Simulation summary

compound, symmetry, system, theory, remark, result
quartz (silica), P3₂21, "Ge_{Si}–C_{Si}, charge +1, C1 symmetry, local vibrational mode: the highest of 2", DFT (r2SCAN), -, "share of the mode's kinetic energy (on the defect's C) 0.67; share of the mode's kinetic energy (on an O 1.28 Å from the defect's C, the higher in share of 2 such) 0.21; share of the mode's kinetic energy (on an O 1.28 Å from the defect's C, the lower in share of 2 such) 0.06; angle of the motion from the c axis (for the defect's C) 52 degrees"
monoclinic HfO2, P21/c, "Si on Hf's site next to interstitial N, charge +2, C1 symmetry, local vibrational mode: the 3rd highest of 4, mainly a stretch of O-Si", DFT (r2SCAN), -, share of the mode's kinetic energy (on an O 1.64 Å from the defect's Si) 0.64; share of the mode's kinetic energy (on the defect's Si) 0.27; share of the mode's kinetic energy (on an O 1.68 Å from the defect's Si) 0.02
InGaZnO4, P2/m, "vacancy of O next to interstitial H, Ga and Zn ordered in rows, charge +1, Cs symmetry, local vibrational mode: the 3rd highest of 3", DFT (r2SCAN), -, share of the mode's kinetic energy (on the defect's H) 0.92
sapphire (alumina), -, "N_{O}–N_{O}, charge 0, C1 symmetry, local vibrational mode: the only one, shared by the defect's N and N", DFT (r2SCAN), may lie within the host's longitudinal optical band, share of the mode's kinetic energy (on the other of the defect's two N) 0.47; share of the mode's kinetic energy (on an Al 1.81 Å from the defect's N) 0.20; share of the mode's kinetic energy (on one of the defect's two N) 0.11; angle of the motion from the c axis (for the other of the defect's two N) 65 degrees
wurtzite AlN, P63mc, "vacancy of N next to interstitial H, charge 0, Cs symmetry, local vibrational mode: the highest of 3, an asymmetric Al-H-Al stretch", DFT (r2SCAN), -, share of the mode's kinetic energy (on the defect's H) 0.98; angle of the motion from the c axis (for the defect's H) 90 degrees
4H-silicon carbide, -, "Oᵢ–Ti_{Si}, 4H polytype, charge 0, Cs symmetry, local vibrational mode: the 2nd highest of 2, in a phonon gap", DFT (r2SCAN), the structure may be metastable in r2SCAN, "share of the mode's kinetic energy (on a C 1.40 Å from the defect's O) 0.43; share of the mode's kinetic energy (on the defect's O) 0.18; share of the mode's kinetic energy (on a Ti 1.90 Å from the defect's O) 0.11; share of the mode's kinetic energy (on a nearby Si, the higher in share of 2 such) 0.07; share of the mode's kinetic energy (on a nearby Si, the lower in share of 2 such) 0.06"
wurtzite gallium nitride, -, "Hᵢ–Be_{Ga}, charge 0, C3v symmetry, local vibrational mode: the 3rd highest of 5, in a phonon gap", DFT (r2SCAN), -, "share of the mode's kinetic energy (on an N 1.01 Å from the defect's H) 0.41; share of the mode's kinetic energy (on the defect's Be) 0.26; share of the mode's kinetic energy (on an N 1.70 Å from the defect's Be, the higher in share of 2 such) 0.03; share of the mode's kinetic energy (on an N 1.71 Å from the defect's Be) 0.03; share of the mode's kinetic energy (on an N 1.70 Å from the defect's Be, the lower in share of 2 such) 0.03; share of the mode's kinetic energy (on the defect's H) 0.02"
monoclinic HZO, Pc, "Hᵢ–Si_{Hf}, polar orthorhombic phase, Hf and Zr in alternate (001) planes, charge -1, C1 symmetry, local vibrational mode: the 4th highest of 6, a bend or wag of H across its bond to Si", DFT (r2SCAN), -, share of the mode's kinetic energy (on the defect's H) 0.43; share of the mode's kinetic energy (on an O 1.64 Å from the defect's Si) 0.29; share of the mode's kinetic energy (on the defect's Si) 0.17
diamond cubic silicon, Fd3̄m, "Cᵢ–Sb_{Si}, charge +1, Cs symmetry, local vibrational mode: the 3rd highest of 3, mostly of atoms other than the defect's C", DFT (r2SCAN), "less sure, as it changed much in a smaller cell", share of the mode's kinetic energy (on a Si 1.77 Å from the defect's C) 0.28; share of the mode's kinetic energy (on a Si 1.81 Å from the defect's C) 0.24; share of the mode's kinetic energy (on a Si 1.73 Å from the defect's C) 0.11
monoclinic zirconia, P2₁/c, "Hᵢ–Y_{Zr}, charge 0, C1 symmetry, local vibrational mode: the highest of 2, mainly a stretch of O-H", DFT (r2SCAN), -, share of the mode's kinetic energy (on the defect's H) 0.94; share of the mode's kinetic energy (on an O 0.97 Å from the defect's H) 0.06
C, Fd-3m, "interstitial C next to interstitial H, charge +1, Cs symmetry, local vibrational mode: the highest of 6 found about its light atoms, mainly a stretch of C-H", DFT (r2SCAN), -, share of the mode's kinetic energy (on the defect's H) 0.94; share of the mode's kinetic energy (on the defect's C) 0.06; angle of the motion from a ⟨110⟩ direction (for the defect's H) 4 degrees
zinc-blende GaP, F-43m, "Zn on Ga's site next to interstitial H, charge 0, C3v symmetry, local vibrational mode: the 3rd highest of 4, 2-fold degenerate, in a phonon gap", DFT (r2SCAN), "less sure, as it changed much in a smaller cell", "share of the mode's kinetic energy (on a P 1.41 Å from the defect's H) 0.32; share of the mode's kinetic energy (on the defect's H) 0.18; share of the mode's kinetic energy (on a nearby Ga, the higher in share of 2 such) 0.04; share of the mode's kinetic energy (on a nearby Ga, the lower in share of 2 such) 0.04; share of the mode's kinetic energy (on a nearby P, the higher in share of 2 such) 0.03; share of the mode's kinetic energy (on a nearby P, the lower in share of 2 such) 0.03"
diamond-cubic germanium, -, "point defect Cᵢ, at the measured lattice, charge 0, Cs symmetry, local vibrational mode: the highest of 3, mainly a stretch of Ge-C", DFT (r2SCAN), the ground state's spin is unsure, share of the mode's kinetic energy (on the defect's C) 0.89; share of the mode's kinetic energy (on a Ge 1.84 Å from the defect's C) 0.11; angle of the motion from a ⟨100⟩ direction (for the defect's C) 4 degrees
bixbyite indium oxide, Ia3̄, "point defect Nᵢ, charge 0, C1 symmetry, local vibrational mode: the 2nd highest of 3, an asymmetric In-N-In stretch", DFT (r2SCAN), may lie within the host's longitudinal optical band, share of the mode's kinetic energy (on the defect's N) 0.59; share of the mode's kinetic energy (on an In 2.13 Å from the defect's N) 0.03; share of the mode's kinetic energy (on a nearby O) 0.03; angle of the motion from a ⟨110⟩ direction (for the defect's N) 23 degrees
B3 aluminum arsenide, -, "Hᵢ–O_{As}, charge 0, Cs symmetry, local vibrational mode: the 8th highest of 10 found about its light atoms, in a phonon gap", DFT (r2SCAN), further local modes may be missing, "share of the mode's kinetic energy (on an Al 1.86 Å from the defect's H) 0.29; share of the mode's kinetic energy (on the defect's O) 0.14; share of the mode's kinetic energy (on an Al 1.88 Å from the defect's O, the higher in share of 2 such) 0.08; share of the mode's kinetic energy (on an Al 1.88 Å from the defect's O, the lower in share of 2 such) 0.08; share of the mode's kinetic energy (on a nearby As, the higher in share of 2 such) 0.07; share of the mode's kinetic energy (on a nearby As, the lower in share of 2 such) 0.07"
zinc-blende ZnSe, -, "Hᵢ–V_{Se}, charge +1, C2v symmetry, local vibrational mode: the 3rd highest of 3, a bend or wag of H across its bonds to Zn and Zn", DFT (r2SCAN), -, share of the mode's kinetic energy (on the defect's H) 0.99; angle of the motion from a ⟨110⟩ direction (for the defect's H) 0 degrees
beta-silicon nitride, -, "P_{Si}–P_{Si}, charge -2, C1 symmetry, local vibrational mode: the highest of 4 found about its light atoms, mainly a stretch of N-P", DFT (r2SCAN), further local modes may be missing, share of the mode's kinetic energy (on an N 1.53 Å from the defect's P) 0.75; share of the mode's kinetic energy (on the defect's P) 0.17; share of the mode's kinetic energy (on a nearby Si) 0.03
cubic Y2O3, Ia-3, "interstitial H, charge +1, C1 symmetry, local vibrational mode: the 2nd highest of 3, a bend or wag of H across its bond to O", DFT (r2SCAN), -, share of the mode's kinetic energy (on the defect's H) 0.95; share of the mode's kinetic energy (on an O 0.99 Å from the defect's H) 0.02; angle of the motion from a ⟨100⟩ direction (for the defect's H) 24 degrees
hafnon (hafnium silicate), -, "Hᵢ–N_{O}, charge +2, C1 symmetry, local vibrational mode: the highest of 4, mainly a stretch of N-H", DFT (r2SCAN), -, share of the mode's kinetic energy (on the defect's H) 0.94; share of the mode's kinetic energy (on the defect's N) 0.06; angle of the motion from the c axis (for the defect's H) 61 degrees
zinc-blende SiGe, F4̄3m, "point defect Siᵢ, an ordered alloy, charge 0, C1 symmetry, local vibrational mode: the 3rd highest of 4, in a phonon gap", DFT (r2SCAN), -, share of the mode's kinetic energy (on a Si 2.50 Å from the defect's Si) 0.38; share of the mode's kinetic energy (on the defect's Si) 0.23; share of the mode's kinetic energy (on a Si 2.35 Å from the defect's Si) 0.14; share of the mode's kinetic energy (on a Si 2.37 Å from the defect's Si) 0.03; share of the mode's kinetic energy (on a Ge 2.55 Å from the defect's Si) 0.03; share of the mode's kinetic energy (on a nearby Ge) 0.02
wurtzite zinc oxide, P6₃mc, "point defect Nᵢ, charge 0, Cs symmetry, local vibrational mode: the 2nd highest of 3, an asymmetric Zn-N-Zn stretch", DFT (r2SCAN), -, "share of the mode's kinetic energy (on the defect's N) 0.91; share of the mode's kinetic energy (on a Zn 1.93 Å from the defect's N, the higher in share of 2 such) 0.04; share of the mode's kinetic energy (on a Zn 1.93 Å from the defect's N, the lower in share of 2 such) 0.03; angle of the motion from the c axis (for the defect's N) 41 degrees"
2H-molybdenum disulfide, -, "Ta_{Mo}–N_{S}, 2H polytype, at the measured lattice, charge 0, Cs symmetry, local vibrational mode: the highest of 4, mainly a stretch of Ta-N", DFT (r2SCAN), -, share of the mode's kinetic energy (on the defect's N) 0.93; share of the mode's kinetic energy (on a Ta 2.01 Å from the defect's N) 0.03; angle of the motion from the c axis (for the defect's N) 61 degrees
β-gallium oxide, -, "Hᵢ–Al_{Ga}, charge +1, at a 6-fold site of Ga, Cs symmetry, local vibrational mode: the 2nd highest of 2, a bend or wag of H across its bond to O", DFT (r2SCAN), -, share of the mode's kinetic energy (on the defect's H) 0.93; share of the mode's kinetic energy (on an O 0.97 Å from the defect's H) 0.05
sinoite (disilicon dinitride oxide), -, "V_{N}–B_{Si}, charge 0, C1 symmetry, local vibrational mode: the 2nd highest of 2, mostly of atoms other than the defect's B, in a phonon gap", DFT (r2SCAN), may lie within the host's longitudinal optical band, "share of the mode's kinetic energy (on a nearby Si, the higher in share of 2 such) 0.25; share of the mode's kinetic energy (on an O 1.38 Å from the defect's B) 0.22; share of the mode's kinetic energy (on an N 1.47 Å from the defect's B) 0.10; share of the mode's kinetic energy (on a nearby Si, the lower in share of 2 such) 0.10; share of the mode's kinetic energy (on the defect's B) 0.09; share of the mode's kinetic energy (on an N 1.49 Å from the defect's B) 0.07"